Computed values

We ran r²SCAN+D3(BJ) on Al2B2PN3 in Fmm2 (remark: doubtful) and found that its harmonic mean of the directional hole effective masses is 0.660 m0.
We ran PBE0@PBE on a sheet of Sb2Te3 and found that its VBM depth below vacuum is 5.52 eV.
When In5Ga3Te2Se2S4 in P3m1 is calculated with PBE+D3(BJ), the average volume per atom is 27.2 Å³ per atom.
When a sheet of Bi2Sb4Te9 in C2/m (2L) is calculated with DFT (LDA), the VBM depth below vacuum is 5.04 eV.
We ran r²SCAN+rVV10 on ZrMoIr2Si2 (010) in Pmc21 (film 7.2 angstroms in thickness) and found that its work function Φ is 4.02 eV.
When SnGeSeS3 in Pm is calculated with DFT (LDA), the ΔH_mix relative to SnGeSe4 (P2/m) and SnGeS4 (P2/m) is 6.854 meV/atom.
When the (110) surface of FeAl in Pm-3m (4.1 Å film) is calculated with DFT (PBE), the surface energy is 1.73 J/m^2.
We ran DFT (r2SCAN) on the neutral cadmium vacancy (VCd) (site 4 of 4) in MgCd4ZnSe6 in Cm (supercell of 36 atoms) (remark: doubtful: the moment doesn't fit the electron count, so bands are partly filled on this k-mesh) and found that its total magnetization of the cell is 1.11 Bohr magnetons and its highest spin magnetic moment among all atomic sites is 0.179 Bohr magnetons.
We ran DFT (r2SCAN) on a copper dopant on a nickel site (CuNi) in Y2PdNiBi2 in R3m (1 in every 4 substituted) and found that its substitution energy is 0.84 eV.
We ran DFT (PBE) on Pb2ZrTiO6 (010) in Amm2 (film 8.0 angstroms in thickness) and found that its VBM depth below vacuum is 5.12 eV.
We ran PBE+D3(BJ) on In3GaSe4 in P3m1 and found that its calculated width of the largest electronic gap close to E_F is 0.404 eV and its calculated energy gap between occupied and unoccupied states is 0.404 eV.
When romarchite (SnO) is calculated with vdW-DF-C09, the calculated band gap is 0.00 eV. As measured, it has a band gap of 0.7 eV (indirect, optical absorption).